Calculations on Cu2HgS2SeSiTe (space group Cm, #8) (+3% [001] uniaxial strain, lateral dimensions fixed) with HSE06 yield a mean distance to the nearest neighbour of 2.334 Å, a shortest distance from S to its first shell of neighbours of 2.155 Å and a longest distance from S to its first shell of neighbours of 2.374 Å. Calculations on ClCoFeP (space group Pmm2, #25) (fixed FeCoPBr cell) with r2SCAN+rVV10 yield a mean distance to the nearest neighbour of 2.171 Å and a mean distance from the Cl site to its 4 nearest neighbours of 2.226 Å. With r²SCAN, we obtain for TiIr2Ni intermetallic (space group I-4m2, #119) (fixed TiCo2Ni cell) a mean distance to the nearest neighbour of 2.534 Å and a mean distance from the Ir site to its 12 nearest neighbours of 2.548 Å. With r²SCAN, we obtain for YbPt5 (space group P6/mmm) (+2.4% uniaxial strain along [0001], other dimensions held) a mean distance to the nearest neighbour of 2.749 Å, a shortest distance from Pt to its first shell of neighbours of 2.659 Å and a longest distance from Pt to its first shell of neighbours of 2.722 Å. Calculations on As2La8S3Sb3 (space group C2/m, #12) (+1% [001] uniaxial strain, lateral dimensions fixed) with r²SCAN yield a mean distance to the nearest neighbour of 3.099 Å, a shortest distance from La to its first shell of neighbours of 3.057 Å and a longest distance from La to its first shell of neighbours of 3.206 Å. Calculations on LiMoOP (space group Pmma, #51) (fixed LiMnPO cell) with r²SCAN yield a mean distance to the nearest neighbour of 2.015 Å and a mean distance from the Mo site to its 2 nearest neighbours of 1.995 Å. Calculations on YAlGeO5 (space group Pbam) (+1.12% shear strain between [100] and [001]) with r²SCAN yield a mean distance to the nearest neighbour of 1.888 Å, a shortest distance from Ge to its first shell of neighbours of 1.758 Å and a longest distance from Ge to its first shell of neighbours of 1.911 Å. Calculations on Ni2Pd4Cu3Al3 intermetallic (space group P3m1, #156) (fixed Ni2Pd4Cu3Sn3 cell) with r²SCAN yield a mean distance to the nearest neighbour of 2.567 Å and a mean distance from the Al site to its first shell of neighbours of 2.753 Å. With r²SCAN, we obtain for Sc3IrO6 (space group R-3) (+1% biaxial strain in the (0001) plane, other dimensions held) a mean distance to the nearest neighbour of 2.079 Å, a shortest distance from Ir to its first shell of neighbours of 2.070 Å and a longest distance from Ir to its first shell of neighbours of 2.104 Å. Calculations on Zr3IrCoNiAl3 (space group P-6) (+3.6% biaxial strain in the (0001) plane, other dimensions held) with r²SCAN yield a mean distance to the nearest neighbour of 2.626 Å, a shortest distance from Zr to its first shell of neighbours of 2.730 Å and a longest distance from Zr to its first shell of neighbours of 3.138 Å. With r²SCAN, we obtain for Ca3Mg intermetallic (space group Cmcm, #63) (+1.5% [001] uniaxial strain, lateral dimensions fixed) a mean distance to the nearest neighbour of 3.452 Å, a shortest distance from Ca to its first shell of neighbours of 3.447 Å and a longest distance from Ca to its first shell of neighbours of 4.318 Å. Calculations on Mg3VNi4 (space group R-3m) (on the lattice of Mg3VRh4) with r²SCAN yield a mean distance to the nearest neighbour of 2.501 Å and a mean distance from the Ni site to its 14 nearest neighbours of 2.832 Å. With r²SCAN, we obtain for Pb2S2SeZn (space group Cmc21, #36) (biaxially strained by -1.5% in the (001) plane, cell otherwise fixed) a mean distance to the nearest neighbour of 2.458 Å, a shortest distance from Pb to its first shell of neighbours of 2.657 Å and a longest distance from Pb to its first shell of neighbours of 3.524 Å. With r²SCAN, we obtain for ZnZrPd2 intermetallic (space group P63/mmc, #194) (fixed MgZrPd2 cell) a mean distance to the nearest neighbour of 2.700 Å and a mean distance from the Zn site to its 6 nearest neighbours of 2.640 Å. Calculations on a two-dimensional structure of MoTe2 (molybdenum ditelluride) (strained +3.2% along both in-plane axes) with r²SCAN yield a mean distance to the nearest neighbour of 2.757 Å, a height between the outermost atoms of 4.023 Å, a shortest distance from Te to its first shell of neighbours of 2.706 Å and a longest distance from Te to its first shell of neighbours of 2.893 Å. With r²SCAN, we obtain for CdLaPSe (space group R-3m, #166) (fixed LaCdPS cell) a mean distance to the nearest neighbour of 2.760 Å and a mean distance from the Se site to its 4 nearest neighbours of 2.919 Å.